{"formula": "BeS5Se3Zn7", "sg": "P3m1, trigonal", "xc": "DFT (r2SCAN)", "orientationally averaged effective hole mass (harmonic average) [m0]": 0.446}